CaLaGaGe (Amm2)
functional: r2SCAN+SOC
electronic density of states near the Fermi level (within about 0.2 eV): 0.402 states/eV per atom
mean carrier speed at the Fermi energy: 3.420 10⁵ m/s

Ni-Ag-In-Bi compound Ni2Ag2In5Bi (No. 156), (0001) biaxial strain, ε = +3%
functional: r2SCAN+rVV10
electronic density of states near the Fermi level (within about 0.2 eV): 0.395 states/eV per atom
strain energy per atom: 12.29 meV atom⁻¹
mean in-plane stress (negative in compression): 3.157 GPa

Rh2SrSiGe (No. 107)
functional: HSE06
electronic density of states near the Fermi level (within about 0.2 eV): 0.220 states/eV per atom
G_VRH: 70.66 GPa
aggregate Young's modulus Y (VRH): 169.0 GPa
structural energy difference relative to the Cm form: -2.45 meV atom⁻¹
ν (Hill average): 0.196
polycrystalline longitudinal sound velocity: 5.115 km/s

Sc-Zr-Hg compound Sc4ZrHg (No. 123)
functional: rev-vdW-DF2
electronic density of states near the Fermi level (within about 0.2 eV): 1.525 states/eV per atom

W (Fm-3m)
functional: GW (G0W0@PBEsol)
electronic density of states near the Fermi level (within about 0.2 eV): 1.289 states/eV per atom
mean carrier speed at the Fermi energy: 4.624 10⁵ m/s

MnCoZn2 (I4/mmm), at 9 GPa
functional: WC
electronic density of states near the Fermi level (within about 0.2 eV): 0.570 states/eV per atom
mean carrier speed at the Fermi energy: 4.277 10⁵ m/s
spin polarisation of the electronic states near the Fermi level: -37.08 %
maximum local spin moment: 3.030 μB

Cd-Al compound CdAl8 (No. 139)
functional: BLYP
remark: doubtful
electronic density of states near the Fermi level (within about 0.2 eV): 0.332 states/eV per atom

Cr2NbWN4 (chromium niobium tungsten nitride) (No. 156), (0001) biaxial strain, ε = -0.8%
functional: PBEsol
electronic density of states near the Fermi level (within about 0.2 eV): 0.438 states/eV per atom
strain energy per atom: 2.527 meV atom⁻¹
mean in-plane stress (negative in compression): -4.367 GPa

ZnPbTe2 (zinc lead telluride) (No. 123)
functional: PBEsol
electronic density of states near the Fermi level (within about 0.2 eV): 0.301 states/eV per atom
mean carrier speed at the Fermi energy: 5.588 10⁵ m/s
G_VRH: 22.13 GPa
aggregate Young's modulus Y (VRH): 57.72 GPa
c11: 77.52 GPa
c12: 52.33 GPa

AgIn6Sn (P4/mmm)
functional: MS0
electronic density of states near the Fermi level (within about 0.2 eV): 0.406 states/eV per atom

Y2Ni4AlGe3 (yttrium nickel aluminum germanide) (No. 115), +3% axial strain in the [100] direction
functional: vdW-DF-cx
electronic density of states near the Fermi level (within about 0.2 eV): 0.608 states/eV per atom

MoTi2Ge2Si4 (No. 21), (100)-plane biaxial strain: +1.5%, cell clamped out of plane
functional: PBEsol
electronic density of states near the Fermi level (within about 0.2 eV): 0.320 states/eV per atom
strain energy per atom: 8.305 meV atom⁻¹
mean in-plane stress (negative in compression): 6.095 GPa

NiCdOS (No. 129)
functional: PBEsol
electronic density of states near the Fermi level (within about 0.2 eV): 0.522 states/eV per atom

Hf2RuGe (P21/m)
functional: PBEsol
electronic density of states near the Fermi level (within about 0.2 eV): 0.444 states/eV per atom

LaAlO (P4/nmm)
functional: r2SCAN
electronic density of states near the Fermi level (within about 0.2 eV): 0.496 states/eV per atom

Sc2Pb3Ge (Pm)
functional: rev-vdW-DF2
electronic density of states near the Fermi level (within about 0.2 eV): 0.548 states/eV per atom

Zr3ReAl3Si2 (zirconium rhenium aluminum silicide) (No. 189)
functional: r2SCAN
electronic density of states near the Fermi level (within about 0.2 eV): 0.508 states/eV per atom

CeBiTe (cerium bismuth telluride) (No. 129), (100) biaxial strain, ε = -1.5%
functional: r2SCAN
remark: doubtful: the cells may be in different spin or electronic states, so their differences needn't come from the stated change
electronic density of states near the Fermi level (within about 0.2 eV): 0.892 states/eV per atom
spin polarisation of the electronic states near the Fermi level: 75.35 %
maximum local spin moment: 0.844 μB

Ca6Mg2CN (P4/mmm), at 2 GPa
functional: optPBE-vdW
electronic density of states near the Fermi level (within about 0.2 eV): 0.929 states/eV per atom

Nb2HfTi3GeSi2 (No. 38)
functional: r2SCAN
electronic density of states near the Fermi level (within about 0.2 eV): 0.369 states/eV per atom

Ca2Pd2Sn3Ge (Cm)
functional: r2SCAN
electronic density of states near the Fermi level (within about 0.2 eV): 0.334 states/eV per atom

Nb3Si2 (niobium silicide) (No. 127)
functional: r2SCAN
electronic density of states near the Fermi level (within about 0.2 eV): 0.640 states/eV per atom
G_VRH: 122.7 GPa
aggregate Young's modulus Y (VRH): 306.4 GPa
c11: 370.1 GPa
c12: 137.9 GPa
c13: 126.9 GPa

NbTe (niobium telluride) (No. 194)
functional: LDA
electronic density of states near the Fermi level (within about 0.2 eV): 0.703 states/eV per atom
mean carrier speed at the Fermi energy: 4.651 10⁵ m/s

Ba3Ge2Si2 (Immm), +2.25% biaxial strain in the (001) plane
functional: mBEEF
electronic density of states near the Fermi level (within about 0.2 eV): 0.462 states/eV per atom

Ru-Co-Ni compound Ru6CoNi3 (No. 99)
functional: vdW-DF-cx
electronic density of states near the Fermi level (within about 0.2 eV): 1.377 states/eV per atom
spin polarisation of the electronic states near the Fermi level: -4.83 %
maximum local spin moment: 0.713 μB

HfMg2AsO6 (No. 146)
functional: AM05
remark: doubtful: the average over energy may be far from the value at the Fermi level itself, and can even change the other way
electronic density of states near the Fermi level (within about 0.2 eV): 0.359 states/eV per atom

Ag-Cu compound Ag7Cu (No. 123), (110) biaxial strain, ε = -1%
functional: r2SCAN
electronic density of states near the Fermi level (within about 0.2 eV): 0.263 states/eV per atom
strain energy per atom: 1.275 meV atom⁻¹
mean in-plane stress (negative in compression): -1.300 GPa

Mn-Fe-Zn compound Mn2Fe5Zn (No. 139)
functional: r2SCAN
remark: doubtful: it relaxed to a cell whose proportions differ from the given one's by over 8%
electronic density of states near the Fermi level (within about 0.2 eV): 0.650 states/eV per atom
spin polarisation of the electronic states near the Fermi level: -47.02 %
G_VRH: 57.18 GPa
aggregate Young's modulus Y (VRH): 149.7 GPa
c11: 166.1 GPa
c12: 113.5 GPa

Zr3SiP (Cmcm)
functional: HSE06
electronic density of states near the Fermi level (within about 0.2 eV): 0.498 states/eV per atom
G_VRH: 54.21 GPa
aggregate Young's modulus Y (VRH): 143.0 GPa
ν (Hill average): 0.319
polycrystalline longitudinal sound velocity: 6.015 km/s
v_t (polycrystal): 3.100 km/s

PtReS2Se2 (No. 8)
functional: rev-vdW-DF2
electronic density of states near the Fermi level (within about 0.2 eV): 0.658 states/eV per atom

Al2Cu (P-3m1)
functional: PBEsol
electronic density of states near the Fermi level (within about 0.2 eV): 0.305 states/eV per atom

Ni-Ag compound NiAg7 (No. 139)
functional: HSE06
electronic density of states near the Fermi level (within about 0.2 eV): 0.248 states/eV per atom